Simulation summary

Mn2Fe5Co [R3m], (11-20) surface, 6.0 Å film by r²SCAN (remark: doubtful) -> vacuum work function 3.72 eV
CaPt₂AlGe [P4/nmm], neutral Ca_Al, 30-atom cell, μ_i = μ_i(pure element) by N12 (remark: doubtful: it includes the strain energy of another functional's geometry) -> formation enthalpy 1.41 eV
NaGaO₂ (sodium gallate) [I4̄2d], (110) slab, 5.5 Å thick film by LDA -> electron affinity 3.35 eV
Al₂SSe₂ [Imm2], (110) slab, 10.8 Å thick film by rMS-RPBEl -> calculated minimum direct band gap 2.710 eV
PbMn2I6 [C2/m] by HSE06+D3 -> magnetic moment 1.11 μB per atom
Sr₃BiS₄ [I4/mmm], (100) slab, 15.0 Å thick film by r2SCAN+SOC -> N(E) within ~0.2 eV of E_F 0.126 states/eV per atom
Te2O3F2 [P-1], P substituting for O (site 3 of 3), 1 in 12 by r2SCAN+D4 -> substitution energy E_sub 4.69 eV
La3MoO6 [R-3] by HSE06 (remark: not the ground state; doubtful: two programs disagree under PBEsol) -> calculated widest band gap in the vicinity of the Fermi level 2.548 eV
TiNbMoCo [Imm2], (100) slab, 9.6 Å thick film by HSE06 (remark: doubtful: it includes the strain energy of another functional's geometry) -> specific surface energy 2.64 J/m²
chalcopyrite CuGaS2 [I-42d], Re substituting for Ga, 1 in 8 by r²SCAN (remark: doubtful: two programs disagree under PBEsol) -> calculated widest band gap in the vicinity of the Fermi level 0.543 eV [experiment: undoped CuGaS2 (chalcopyrite, I-42d): band gap = 2.5 eV (298 K)]
Sc₂Pd₂Sn [R3̄m], (0001) slab, 14.7 Å thick film by HSE06 -> vacuum work function 3.01 eV
ScSbSe3 [R3m] by PET-OMAD-S+D3(BJ) (machine-learned potential) -> bulk modulus 43 GPa
Li₂BaGeO₄ [I4̄2m] by HSE06 -> calculated VBM–CBM gap 5.70 eV
PtSnV2Se8 [C2/m], sheet, 2 layers by HSE06+D3(BJ) -> calculated VBM–CBM gap 0.00 eV
AlSnS₂ [R3̄m], (112̄0) slab, 6.9 Å thick film by HISS -> calculated VBM–CBM gap 0.00 eV
CaGa₂Al [Pnma], (001) slab, 16.7 Å thick film by r²SCAN -> mean nearest-neighbour distance 2.675 Å, slab thickness between the outermost nuclei 15.00 Å, shortest interatomic distance 2.470 Å
Y₂IrNi₃ [R3̄m], Co_Ir, 1 out of 4 by r²SCAN -> length of lattice vector a 5.049 Å, unit cell dimension c 12.74 Å, average distance from the dopant site to its 6 nearest neighbors 2.523 Å, change in average atomic volume -0.880 %
Sc₃Ir₂Cu [P4/mmm] by BEEF-vdW (remark: doubtful: it includes the strain energy of another functional's geometry) -> formation energy from the elements -0.80 eV atom⁻¹
Ca₂Zn₂SiGe [P6̄m2], (112̄0) slab, 6.3 Å thick film by r2SCAN+D3(BJ) -> specific surface energy 1.45 J/m²
MgBeZnTe3 [P3m1] by HSE06 -> length of lattice vector a 4.276 Å, unit cell dimension c 10.69 Å
ZrPtSe₄ [C2/m], 2D form, 2L by rev-vdW-DF2 -> ionization potential 5.43 eV
Au₇Cu₂ [P6̄2m] by PET-OMAD-S (machine-learned potential) -> formation energy from the elements 0.01 eV atom⁻¹
Fe₄Zn₃, slab model of the (001) surface, t_film ≈ 10 Å, surface ∥ parent {100}_cubic, outermost Zn → Hg by PBEsol -> magnetic moment 1.28 μB per atom
Sr₂Rh₃Sb₄ [Fmmm], (110) slab, 10.3 Å thick film by vdW-DF3-opt2 (remark: doubtful: it includes the strain energy of another functional's geometry) -> specific surface energy 1.02 J/m²
WSTe [R3m] by r2SCAN+rVV10+SOC -> electron effective mass 0.59 mₑ
SrCa₂Ir [Cmcm], (001) slab, 9.2 Å thick film by r²SCAN -> mean nearest-neighbour distance 2.964 Å, slab thickness between the outermost nuclei 8.065 Å, shortest interatomic distance 2.892 Å
L10 CoPt [P4/mmm], In substituting for Pt, 1 in 16 by r²SCAN -> N(E) within ~0.4 eV of E_F 0.796 states/eV per atom, spin polarisation near the Fermi level -64.48 %, net spin magnetization integrated over the cell 38.26 μB, maximum local spin moment 2.175 μB
K₂TeBr₄I₂ [I4/m], neutral V_K, 36-atom cell, μ_i = μ_i(pure element) by r²SCAN -> formation enthalpy 4.55 eV
PbSbO₂I [Cmcm] by MACE-MPA-0 (machine-learned potential) -> formation energy from the elements -1.27 eV atom⁻¹
Ta₂Ti₂Mo₅ [Fmm2] by PET-OMat-S (machine-learned potential) -> V/N 16.4 A^3/atom
IrRuNi₆Ge₂Si₆ [R3] by PBEsol -> N(E) within ~0.4 eV of E_F 0.339 states/eV per atom, alloy formation enthalpy from the R3 parent compounds RuNi₃GeSi₃ and IrNi₃GeSi₃ -2.499 meV/atom
alpha-lithium oxide by HSE06 -> length of lattice vector a 4.567 Å, ρ 2.084 g/cm3, mean nearest-neighbour distance 1.978 Å, avg. distance from Li to its 4 NNs 1.978 Å [experiment: a = 4.611 Å (anti-fluorite, 298 K), density = 2.013 g/cm³ (CaF2 type)]